DFT results

Formula & Symmetry & System & Method & Result \\
\hline
orthorhombic SrGd2O4 & Pnma & neutral Sr-site vacancy, in the strontium-rich limit & r²SCAN & formation energy 8.08 eV \\
anatase titania & - & pair made of Al at the Ti position and N at the O position & HSE & metastable transition level above valence band (+5/+4) 1.12 eV; metastable transition level below conduction band (+5/+4) 2.53 eV; metastable transition level above valence band (+4/+3) 2.44 eV; metastable transition level below conduction band (+4/+3) 1.21 eV; metastable transition level above valence band (+3/+2) 2.42 eV; metastable transition level below conduction band (+3/+2) 1.23 eV \\